DFT results

When CaCu5 (space group P6/mmm) is calculated with LAK (remark: doubtful: it includes the strain energy of another functional's geometry), the formation energy is -0.08 eV per atom.
When rhombohedral SnPbTe2 (space group R-3m) is calculated with MACE-MPA-0 (machine-learned potential), the formation energy is -0.37 eV per atom.
When monoclinic ordered In0.4Al0.6Sb0.2As0.8 (space group Cm) is calculated with PBE+D3(BJ), the formation energy is -0.25 eV per atom.
We ran DFT (PBE) on SmCr2Mn5C2 (space group Cmmm) and found that its formation energy is 0.09 eV per atom.